{"compound": "rocksalt rubidium chloride", "space_group": "Fm-3m", "method": "r2SCAN+rVV10", "mean force-constant self-term for Rb [N/m]": 34, "mean force-constant self-term for Cl [N/m]": 31}
{"compound": "Ba3Bi2", "space_group": "P-3m1", "system": "at 300 K", "method": "r2SCAN+rVV10", "heat-carrier mean free path (median) [nm]": 19, "median vg of heat-carrying phonons [km/s]": 1.4, "median τph (heat carriers) [ps]": 11}
{"compound": "CuNbS3", "space_group": "Pnma", "method": "r2SCAN+SOC", "remark": "The undoped crystal's own electrons and holes change the coefficient by 10 μV/K or more up to 10¹⁹ per cm³ at 600 K and up to 10²⁰ at 900 K, and the second set's often at heavier doping and lower temperature too. Those values hang on the gap, and on giving electrons and holes the same relaxation time. r2SCAN usually makes a gap too narrow. HSE06 gives these bands a gap of 1.01 eV", "intrinsic σ/τ at room temperature [×10¹⁸ per Ω m s]": 0.00027, "intrinsic σ/τ at 600 K [×10¹⁸ per Ω m s]": 0.090, "intrinsic σ/τ at 900 K [×10¹⁸ per Ω m s]": 0.74}
{"compound": "triclinic RuCrLaO6", "space_group": "P-1", "method": "hybrid DFT (HSE06)", "electronic contribution to the dielectric constant": 5.74, "optical index n": 2.40, "optical anisotropy Δn": 0.497, "normal-incidence reflectance below the band gap": 0.169, "electronic polarizability volume [Å³ per formula unit]": 17.1}
{"compound": "monoclinic Bi2SrF8", "space_group": "C2/m", "system": "p-type conduction", "method": "HSE06+SOC", "Seebeck coefficient (1e+18 cm⁻³ doping, 300 K) [μV K⁻¹]": 627, "Seebeck coefficient (1e+19 cm⁻³ doping, 300 K) [μV K⁻¹]": 429, "Seebeck coefficient (1e+20 cm⁻³ doping, 300 K) [μV K⁻¹]": 237, "Seebeck coefficient (1e+21 cm⁻³ doping, 300 K) [μV K⁻¹]": 80}
{"compound": "Li4Ga3Si3O12Br", "space_group": "P-43n", "system": "at 600 K", "method": "DFT (r2SCAN)", "100 × F_cubic/F_harmonic at classical thermal displacements": 21, "four-phonon share of heat-carrying phonon scattering in per cent": 13, "percentage contribution of tunneling to thermal conductivity": 16}
{"compound": "tetragonal KSb4F13", "space_group": "I-4", "method": "DFT (r2SCAN)", "Fröhlich coupling constant α for electrons": 9.51, "αh": 19.3, "average LO phonon energy [meV]": 33}
{"compound": "MnFe3Al4", "space_group": "P4/mmm", "method": "DFT (r2SCAN)", "root-mean-square displacement of Mn along one axis at 0 K [Å]": 0.040, "root-mean-square displacement of Fe along one axis at 0 K [Å]": 0.042, "root-mean-square displacement of Al along one axis at 0 K [Å]": 0.048}
{"compound": "monoclinic Sc5YN6", "space_group": "C2/m", "method": "DFT (r2SCAN)", "electronic contribution to the dielectric constant": 10.2, "ionic dielectric constant": 53.3, "optical index n": 3.19, "optical anisotropy Δn": 0.015, "normal-incidence reflectance below the band gap": 0.273, "electronic polarizability volume [Å³ per formula unit]": 25.8}
{"compound": "orthorhombic InSbSe3", "space_group": "Pnma", "method": "hybrid DFT (HSE06)", "electronic contribution to the dielectric constant": 10.0, "optical index n": 3.17, "optical anisotropy Δn": 0.368, "normal-incidence reflectance below the band gap": 0.270, "electronic polarizability volume [Å³ per formula unit]": 24.3}
{"compound": "yavapaiite-type BaGeP2O8", "method": "DFT (r2SCAN)", "electronic contribution to the dielectric constant": 2.82, "ionic dielectric constant": 5.72, "optical index n": 1.68, "optical anisotropy Δn": 0.032, "normal-incidence reflectance below the band gap": 0.064, "electronic polarizability volume [Å³ per formula unit]": 14.1}
{"compound": "orthorhombic ZnZr3C", "space_group": "Cmcm", "method": "DFT (r2SCAN)", "Drude plasma frequency in the a direction [eV]": 4.4, "b-axis plasma energy [eV]": 2.3, "c-axis plasma frequency [eV]": 2.3}